[HISS] SrPb2SiCl2 (C2/m) (remark: doubtful: the cell and its end members may not have kept one structure): enthalpy of mixing ΔH_mix from the Immm end members Sr₃SiCl₂ and Pb₃SiCl₂ = -186.5 meV per atom